Computed values

According to HSE06-D3(BJ)//r2SCAN+rVV10, the reaction [C2H3O2]* + Ru(tmm)(CO)3 → [C2H3O2]Ru(tmm)(CO)2* + CO (Ru(tmm)(CO)3 = tricarbonyl(trimethylenemethane)ruthenium) at a full inhibitor layer of acetic acid (bound by AcOH + OH* → C2H3O2* + H2O; 0.7 per nm²) on SiOCH model surface of methylated a-SiO<sub>2</sub> (2.8 Si-CH<sub>3</sub>/nm², 1.4 OH/nm²) (1.45 nm² supercell) (remark: not checked against measurements; an unconfirmed saddle; one patch of a glass that a learned potential made; the slab may have a lower form) has a transition-state energy relative to the separated reactants of 1.50 eV and an activation barrier from the adsorbed state of 2.08 eV.

At the r2SCAN+rVV10 level, the reaction MoCl5 → MoCl4* + Cl* at a full inhibitor layer of aniline (bound by aniline → C6H6N* + ½ H2; 4.5 per nm²), less one molecule per cell, on pristine TiN(100) (1.78 nm² supercell) (remark: not checked against measurements) shows a final-state energy with products adsorbed, relative to reactants at infinite separation of -4.42 eV.

At the r2SCAN+rVV10 level, the HF/NiO(100) adsorption system with a bare substrate (coverage 0.73 × 10¹⁴ cm⁻², molecular state) (remark: no Hubbard U; at best metastable, as a reacted form is lower in r2SCAN+rVV10) shows a net Bader charge of the adsorbate of -0.09 e, a vacuum level shift ΔE<sub>vac</sub> due to adsorption of 0.37 eV and an adsorbate spin magnetic moment from Hirshfeld partitioning (absolute value) of 0.02 Bohr magnetons.

At the r2SCAN+rVV10 level, Sr-doped polar orthorhombic HfO<sub>2</sub> (Pca2₁) with Sr on 3.12% of cation sites and charge-compensating vacancies on 1.56% of O sites ((111) film, ε<sub>xx</sub> = ε<sub>yy</sub> = -3%, single SQS cell (Hf<sub>31</sub>SrO<sub>63</sub>)) shows a CN_eff(Sr) of 6.2, a mean interatomic distance from Sr to its bonded neighbors of 2.411 angstrom, a CN_eff(Hf) of 6.7, a mean interatomic distance from Hf to its bonded neighbors of 2.106 angstrom, a CN_eff(O) of 3.4 and a mean interatomic distance from O to its bonded neighbors of 2.107 angstrom.

According to r2SCAN+rVV10, the etch step (*Ge)(*GeH)(*Si)SiH + HCl(g) → (*Ge)(*GeH)SiHCl + *SiH (HCl breaking the Si-Si back bond) on Si0.5Ge0.5(100)-(2×1), with one H on each dimer atom (at the Si that starts bonded to H at 1.49, Si at 2.36, Ge at 2.40 and Ge at 2.45 Å, whose 2.36 Å bond breaks, 1.22 nm² cell) (remark: its k-points omit Γ, so the gap may be too wide; one random arrangement of the alloy) has a computed HOMO–LUMO gap of the thin slab before the step, including surface states of 1.68 eV and a computed band gap E<sub>g</sub> of the thin slab after reaction (surface states included, any gas-phase product removed) of 1.77 eV.

According to PBE0-D3(BJ), gaseous Hf(NMe2)3(dmp) (dmp: 3-dimethylaminopropyl) has an electric dipole moment of 3.17 D, a HOMO energy level of -5.21 eV, a computed HOMO-LUMO energy gap of 4.87 eV, a ZPVE of 1079.0 kJ mol⁻¹, a S°_298 of 670 J/(mol K) and a harmonic wavenumber of the strongest infrared band of 2948 cm^-1.

According to BEEF-vdW on rescaled rev-vdW-DF2 geometries, interstitial nitrogen just below the platinum (111) surface (energetically most favourable site 2.15–4.3 Å into the slab, at 2.1 N atoms per square nanometre) (remark: the same calculation in rev-vdW-DF2 missed its lab check on pure metals) has an E<sub>abs</sub>(N) vs. NH<sub>3</sub>(g) − 3/2 H<sub>2</sub>(g) (exothermic if < 0) of 2.70 eV and a ΔE vs. N(ads) of 1.53 eV.

At the transition-state theory on PBEsol with r2SCAN+rVV10's prefactor level, a fluorine adatom on tungsten (110) (remark: the same calculation in r2SCAN+rVV10 missed its lab check on barriers; only a scale, as the barrier is under 3 kT) shows a Γ<sub>hop</sub> per path in the easiest direction at 25 °C of 3.4e+11 s⁻¹, a Γ<sub>hop</sub> per path in the easiest direction at 100 °C of 5.2e+11 s⁻¹, a Γ<sub>hop</sub> per path in the easiest direction at 250 °C of 8.4e+11 s⁻¹ and a Γ<sub>hop</sub> per path in the easiest direction at 400 °C of 1.1e+12 s⁻¹.

At the HSE06 + Boltzmann transport with a constant mean free path level, Li<sub>2</sub>Tl [Cmcm, orthorhombic] (r2SCAN-relaxed structure, a < c < b) (remark: not checked against measurements) shows a Δρ<sub>⊥</sub>/ρ<sub>0</sub> (orbital, averaged over three axes, Bλ = 100 T·nm) of 1.6 %, a Δρ<sub>⊥</sub>/ρ<sub>0</sub> (orbital, averaged over three axes, Bλ = 1000 T·nm) of 37 %, an orbital LMR at B × MFP = 100 T nm (mean of three axes) of 0.48 % and an orbital LMR at B × MFP = 1000 T nm (mean of three axes) of 13 %.

At the HSE06 on r2SCAN geometries level, an O atom (of a hydroxyl; neighbours Ga at 1.93 Å (which has 4 O), In at 2.25 Å (5 O), Zn at 2.27 Å (4 O); H at 1.018 Å; 1.02 Å from the defect) at interstitial H (charge -1; as a hydroxyl; nearest metals Zn at 2.4 Å, Ga at 2.5 Å, In at 2.6 Å, In at 2.7 Å and Zn at 3.0 Å) in InGaZnO<sub>4</sub> quenched into the amorphous state at 3 K ps⁻¹ (remark: such values missed their lab check; a learned potential made the glass; it may ionize in a larger cell; metals trap two of the electrons, and in HSE06 such forms are almost never as stable as charge +1; includes a lasting rearrangement of the glass) shows a nuclear quadrupole coupling constant C_Q of ¹⁷O of -4.39 MHz and an EFG tensor asymmetry of 0.45.

According to CCSD(T)//ωB97X-D3(BJ), dissociative attachment of a free electron to an isolated PI molecule producing P and I⁻ (remark: not checked against measurements) has a thermodynamic threshold (T = 0 K) of -0.93 eV.

According to r2SCAN+rVV10, the reaction Mg(CH3CN)* + 2 Cl* → Mg vacancy + MgCl2(CH3CN)(g) at a top Mg atom (originally bonded to 5 Cl) on MgCl<sub>2</sub> (10-14) (1.56 nm² surface cell) (remark: not checked against measurements) has an etch product desorption energy of 3.16 eV.

At the CCSD(T)//ωB97X-D3(BJ) level, the electron-induced breakup of a free SnBrI<sub>2</sub> molecule into structurally rearranged SnI<sub>2</sub>⁺, a neutral bromine atom and 2 outgoing electrons (remark: not checked against measurements) shows a thermodynamic threshold (T = 0 K) of 10.29 eV.

According to r2SCAN+rVV10, SiH<sub>3</sub>Cl/c-TaN(100), clean surface, distorted (coverage 0.65 × 10¹⁴ cm⁻², molecular state) (remark: this method missed its lab check; partly dissociated, with a bond stretched by over 18%; distant slab atoms move, so it may depend on the cell's size; the thin slab distorts; the surface is metastable, as it has a lower form; at best metastable, as a reacted form is lower in r2SCAN+rVV10) has an adsorption energy, negative when adsorption is favourable of -1.54 eV.

According to r2SCAN+rVV10//rev-vdW-DF2, SiI* + H* → HI* + Si* on tetragonal MoSi<sub>2</sub> (112), Si-terminated surface (remark: the same calculation in rev-vdW-DF2 missed its lab check; the surface itself rearranges; only an estimate, as no saddle converged) has a transition-state energy relative to the separately adsorbed reactants of 1.49 eV.

At the RPBE//r2SCAN+rVV10 level, the reaction HCl(g) → Cl(surface) + 1/2 H2(g) on initially unpassivated molybdenum (100) surface with chlorine adsorbed to an areal density of 1.3 atoms/nm² (0.79 nm² surface cell) (remark: r2SCAN+rVV10 missed its lab check; a rebuilt layer, which a real surface needn't reach; r2SCAN+rVV10's magnetism here may be an artefact) shows an avg. reaction energy, zero to current coverage of -1.95 eV.

According to r2SCAN+rVV10, a short-circuited W(110)/Hf<sub>0.5</sub>Zr<sub>0.5</sub>O<sub>2</sub>(001)/W(110) capacitor with a polar Pca2_1 film (8 cation planes thick, ordered alloy, bcc W strained to fit the film, abrupt single-domain model, polarization counted from cubic fluorite, with Al in place of all the outermost cations and 1/2 O removed for each outermost cation at its top interface, polarized toward the top interface, planes counted from the interface that the polarization points away from) (remark: not checked against measurements) has a layer-resolved density of states at E<sub>F</sub> for cation layer 1 of 0.10 per eV per cation, a layer-resolved density of states at E<sub>F</sub> for cation layer 2 of 0.0062 per eV per cation, a layer-resolved density of states at E<sub>F</sub> for cation layer 3 of 0.00033 per eV per cation, a layer-resolved density of states at E<sub>F</sub> for cation layer 4 of 3e-05 per eV per cation, a layer-resolved density of states at E<sub>F</sub> for cation layer 5 of 8.1e-05 per eV per cation and a layer-resolved density of states at E<sub>F</sub> for cation layer 6 of 0.0011 per eV per cation.

According to HISS, a vacancy of Ga next to a vacancy of N in wurtzite GaN [P63mc] (net spin 2 μB at charge +2 and 1 μB at charge +1) has a ΔQ (+2/+1) of 1.87 amu^½ Å and a maximum ionic displacement between the +2 and +1 charge states of 0.13 angstrom.

At the ωB97M-V/SMD//B3LYP-D4 level, the aqueous cleavage of the Si-N bond of Si(OSi(OH)3)(OH)2-NHSiH3 (a cluster model of nitride with silica on it) by water (helped by H3PO4) (3 additional explicit water molecules, 1 M etchant, associative mechanism) (remark: this method missed its lab check; the change with temperature is unreliable; ωB97M-V's Si-N barriers are far below those from measured etch rates) shows a free energy of activation ΔG<sub>act</sub> (80 °C, max. rise from reactants or any prior minimum) of 52.5 kJ mol⁻¹, a log10 k (Eyring, per bond, k in s⁻¹, 80 °C, 1 M etchant) of 5.1, a free energy of activation ΔG<sub>act</sub> (160 °C, max. rise from reactants or any prior minimum) of 72.2 kJ mol⁻¹ and a log10 k (Eyring, per bond, k in s⁻¹, 160 °C, 1 M etchant) of 4.2.

At the PBEsol ΔSCF on r2SCAN+rVV10 geometries level, a surface Ru atom (bonded to 3 H and 9 Ru, and to C of the adsorbate; 0.5 Å above the adsorbate-free surface's top heavy atom) beside intact adsorbed CO on H_fcc/Ru(0001) at θ_H = 1 (coverage 0.99 × 10¹⁴ cm⁻²) shows an E<sub>B</sub>(Ru 3d5/2) (E<sub>F</sub> = 0, calibrated to one experimental line) of 280.23 eV and a binding energy offset of the ruthenium 3d5/2 photoemission peak from the substrate's own peak of 0.24 eV.

At the RPBE + Boltzmann transport with electron-phonon scattering level, tin monophosphide [I4mm, tetragonal] (remark: the same calculation in r2SCAN missed its lab check) shows an a-axis phonon-limited resistivity at 295 K of 7.56 μΩ cm, a ρ<sub>c</sub>(295 K), phonon-limited of 68.2 μΩ cm, a 295 K lattice-scattering resistivity ρ<sub>ph</sub> (harmonic mean over the three principal axes) of 10.7 μΩ cm and a phonon-limited electron mean free path at 295 K, calculated as ρλ divided by the phonon-limited resistivity of 12.1 nm.

At the HSE06 + Boltzmann transport with a constant mean free path level, ScNiB4 [Pbam] (r2SCAN structure, axes c < a < b) (remark: not checked against measurements) shows a Δρ<sub>⊥</sub>/ρ<sub>0</sub> (orbital, averaged over three axes, Bλ = 100 T·nm) of 2.1 %, a Δρ<sub>⊥</sub>/ρ<sub>0</sub> (orbital, averaged over three axes, Bλ = 1000 T·nm) of 51 %, an orbital LMR at B × MFP = 100 T nm (mean of three axes) of 1.2 % and an orbital LMR at B × MFP = 1000 T nm (mean of three axes) of 22 %.

According to LAK on r2SCAN geometries, an O atom (bonded to 1 In, 1 Ga and 2 Zn at 1.95 to 2.27 Å) in amorphous In-Ga-Zn oxide (In:Ga:Zn = 1:1:2) (defect-free, quenched sample 1) (remark: such values missed their lab check; a learned potential made the glass) has a nuclear quadrupole coupling constant C_Q of ¹⁷O of 2.34 MHz.

According to r²SCAN, interstitial O next to interstitial O in monoclinic HfO2 [P21/c] (charge +2, C1 symmetry, local vibrational mode: the only one, mainly a stretch of O-O) (remark: its lab check passed, but had no case like this) has a change in harmonic vibrational wavenumber when oxygen-18 replaces both oxygen-16 atoms of the defect of -24.8 cm^-1 and a harmonic ¹⁶O → ¹⁸O isotope shift for an O atom 1.49 Å from the defect O atom of -24.3 cm^-1.